Simulation summary

bismuth monophosphide (BiP), two-dimensional (2D) nanosheet | DFT-LDA | formation enthalpy: 0.25 eV atom⁻¹
monoclinic Sc3InAl2N6 (C2) | DFT-LDA | formation enthalpy: -1.65 eV atom⁻¹
monoclinic W2V2S3Se5 (Pm) | PBE+D3(BJ) | formation enthalpy: -0.74 eV atom⁻¹
monoclinic lutetium orthotantalate (LuTaO4) (P2/c) | DFT-LDA (remark: doubtful: it includes the strain energy of another functional's geometry) | formation enthalpy: -3.56 eV atom⁻¹
trigonal PtZnSb2 (P-3m1) | SevenNet-0 (machine-learned potential) | formation enthalpy: -0.33 eV atom⁻¹
cubic Pt2AgCu (Fm-3m) | PET-OMat-S (machine-learned potential) | formation enthalpy: 0.09 eV atom⁻¹
CsCl-type barium sulphide | vdW-DF-cx | formation enthalpy: -2.28 eV atom⁻¹ [measured: BaS (Fm-3m): formation enthalpy -110 kcal/mol (298 K)]
hexagonal Ca3Hg3As2P (P-6) | PBE+SOC (remark: doubtful: it includes the strain energy of another functional's geometry) | formation enthalpy: -0.73 eV atom⁻¹
trigonal Zr4Fe6AlSb (P-3m1), moments aligned ferromagnetically | GGA-PBEsol | formation enthalpy: -0.43 eV atom⁻¹
ZrWSe8 (P422) | PET-OMat-S (machine-learned potential) | formation enthalpy: -0.49 eV atom⁻¹
jacutingaite (Pt2HgSe3) | SCAN (remark: doubtful: it includes the strain energy of another functional's geometry) | formation enthalpy: -0.44 eV atom⁻¹
hexagonal PtTe (P6_3/mmc) | r2SCAN meta-GGA (remark: doubtful: it includes the strain energy of another functional's geometry) | formation enthalpy: -0.21 eV atom⁻¹
AlB5N6 (Amm2) | r2SCAN+rVV10 (remark: doubtful: it includes the strain energy of another functional's geometry) | formation enthalpy: -1.18 eV atom⁻¹
RbBe2BO3F2 (R32) | r2SCAN+D3(BJ) | formation enthalpy: -3.02 eV atom⁻¹
ScInN2 (P3m1) | GGA-PBE | formation enthalpy: -0.80 eV atom⁻¹
monoclinic GaAl2BN4 (Cm) | DFT-LDA (remark: doubtful: it includes the strain energy of another functional's geometry) | formation enthalpy: -1.42 eV atom⁻¹
rhombohedral ScInO3 (R32) | GGA-PBE | formation enthalpy: -2.50 eV atom⁻¹
monoclinic Ir3Te5Se (Cm) | PET-OMat-S (machine-learned potential) | formation enthalpy: -0.29 eV atom⁻¹
monoclinic germanium carbide (GeC) (Cm) | r2SCAN meta-GGA | formation enthalpy: 0.72 eV atom⁻¹
tetragonal Ba2NbSnO6 (P4/mmm) | GGA-PBE | formation enthalpy: -2.53 eV atom⁻¹
cubic Gd12Co6Pb (Im-3) | PBE+U | formation enthalpy: -0.20 eV atom⁻¹
monoclinic cadmium metastannate (CdSnO3) (C2/m) | MACE-MPA-0 (machine-learned potential) | formation enthalpy: -1.51 eV atom⁻¹
rhombohedral In2NSb (R-3m) | PET-OMat-S (machine-learned potential) (remark: doubtful: it relaxed to a cell whose proportions differ from the given one's by over 8%) | formation enthalpy: 0.30 eV atom⁻¹
monoclinic W2GeSiO8 (C2/m) | GGA-PBEsol | formation enthalpy: -2.07 eV atom⁻¹